Computed values

Task: estimate the r²SCAN+rVV10 result for iron(II) sulfide [P4/nmm].
Answer: density of electronic states g(E) within roughly 0.2 eV on either side of the Fermi level 0.485 states/eV per atom and average band velocity magnitude at E_F 3.364 10⁵ m/s

Q: What does GGA-PBEsol give for tin monophosphide [I4mm]?
A: The density of electronic states g(E) within roughly 0.2 eV on either side of the Fermi level is 0.248 states/eV per atom and the average band velocity magnitude at E_F is 13.66 10⁵ m/s.